Simulation summary

Q: What does DFT (LDA) give for LaBi<sub>3</sub>In<sub>4</sub>O<sub>12</sub> [Pm]?
A: The LaInO<sub>3</sub>–BiInO<sub>3</sub> mixing energy (Pnma endmembers as reference) is 1.497 meV per atom.